Simulation summary

Q: What does r²SCAN give for Cs2Pb3F14 [C2/m]?
A: The E_f is -2.34 eV atom⁻¹.

Task: estimate the GGA-PBE result for ReNbSi [#62].
Answer: magnetic moment 0.00 μB/atom

Q: What does r²SCAN give for Cu5Co2La4Si8 [#111]?
A: The cell volume per atom is 17.7 A^3/atom.

Q: What does HSE give for LaPbTlSe6 [#97]?
A: The theoretical energy gap is 0.79 eV.

Q: What does HSE give for HoNaCs2S3 [#12] (remark: 4f levels left out)?
A: The theoretical energy gap is 3.51 eV.

Task: estimate the GGA-PBE result for Rb3Cs3Br4Cl2 [#12].
Answer: crystal density 3.23 g cm⁻³, E_hull (compound itself excluded from the hull) 9 meV atom⁻¹ and cohesion energy 2.92 eV atom⁻¹

Q: What does r²SCAN give for Co2SrH6 [#123]?
A: The maximum on-site magnetic moment is 0.90 μ_B, the μ0M is 0.28 T, the spin polarization ratio at the Fermi energy (absolute value) is 100 % and the energy by which FM order is favored over the best competing order is 28 meV per magnetic atom.

Q: What does r²SCAN give for Pb2EuCaLi4 [#123]?
A: The maximum on-site magnetic moment is 6.91 μ_B, the μ0M is 0.00 T, the spin polarization ratio at the Fermi energy (absolute value) is 0.0 % and the energy by which FM order is favored over the best competing order is -5 meV per magnetic atom.